DFT results

crystal; system; theory; remark; Bader charge of W (with the core hole, counting its charge) [e]; local spin moment of W (with the core hole) [μB]; adsorbate's gain of Bader electrons with the core hole (which overstates the charge transfer)
Mo(110), with half a layer of O in threefold hollows (2×1); "W atom (in Cl4W; bonded to 4 Cl, and to 2 O of the surface) of reacted WCl5 (split into Cl4W (on Mo and O) and Cl (on Mo)), coverage 0.89 per nm²"; r2SCAN on r2SCAN+rVV10 geometries; "other products may be lower; may include a change of magnetic state"; 1.69; -1.55; 1.20